Calculated properties

| crystal | system | theory | remark | outward E_kin of SiF after escape (estimate for 21.81 eV recoil) [eV] | outward E_kin of SiF after escape (estimate for 23.41 eV recoil) [eV] |
|---|---|---|---|---|---|
| β-Si3N4(0001) with 6.0 NH2 and 6.0 NH per nm², then modified (NH2 replaced by F: 0.7 per nm²) | recoil ejection of SiF from the surface, kick along the outward normal to the group SiF as a whole, which has 3 Si-N bonds to the surface and whose Si lies 2.32 Å below the highest atom, 1.50 nm² cell at 0 K | r2SCAN molecular dynamics | not checked against measurements | 0.31 | 3.29 |